Task: estimate the DFT (r2SCAN) result for GdNiO3 (Pnma).
Answer: ρ_calc 8.17 g/cm3, energy above the convex hull of competing phases -66 meV per atom, atomization energy per atom 5.90 eV per atom and density of states at the Fermi level 0.11 per eV per atom

Q: What does DFT (r2SCAN) give for Be1 Cl4 Li2 (Pnma)?
A: The bulk elastic modulus is 26 GPa.

Q: What does the RPA on formation and cohesion (on r2SCAN's orbitals) give for Pd5InAs (P4/mmm)?
A: The E_coh (RPA) is 3.85 eV per atom.

Q: What does DFT (r2SCAN) give for Ca5 La3 Se8 (R-3m)?
A: The elastic shear modulus is 35 GPa and the Young modulus is 88 GPa.

Task: estimate the DFT (r2SCAN) result for ilmenite CdTiO3 (R-3).
Answer: bulk elastic modulus 171 GPa
As measured, CdTiO3 (perovskite, Pnma) has a bulk modulus of 212 GPa (isotropic aggregate).

Q: What does DFT (r2SCAN) give for Al1 Fe4 Mg1 (F-43m)?
A: The elastic shear modulus is 62 GPa and the Young modulus is 158 GPa.

Q: What does r2SCAN+DMFT at 600 K, paramagnetic give for Co1 Nb2 O6 (P42/mnm)?
A: The max. local √⟨m_z²⟩ (DMFT) is 2.86 μ_B, the largest screened local moment along one axis from paramagnetic DMFT is 2.83 μ_B and the Eg (DMFT, paramagnetic) is 2.77 eV.

Q: What does DFT (r2SCAN) give for Ni1 O4 W1 (P2/c)?
A: The calculated energy band gap is 2.17 eV.
Experiment gives Ni1 O4 W1 (P2/c) a band gap of 2.97 eV (wolframite).

Task: estimate the DFT (r2SCAN) result for Al1 C2 V3 (P63/mmc).
Answer: ρ_calc 5.19 g/cm3, energy above the convex hull of competing phases 4 meV per atom, atomization energy per atom 6.08 eV per atom and density of states at the Fermi level 0.49 per eV per atom

Task: estimate the DFT (r2SCAN) result for ScIrO4 (P21/c).
Answer: calculated direct band gap 0.36 eV

Task: estimate the DFT (r2SCAN) result for B2 Mn2 Sc1 (I4/mmm).
Answer: maximum atomic magnetic moment μ_max 2.44 μ_B, magnetization 0.00 T, unsigned degree of spin polarisation at EF 0.00 % and min(E_non-FM) − EFM -184 meV per magnetic atom

Q: What does diffusion Monte Carlo on cohesion (with LDA's fixed nodes, against r2SCAN) give for B1 Ca2 F1 N2 (Pnma)?
A: The DMC correction to the cohesive energy is -0.12 eV per atom.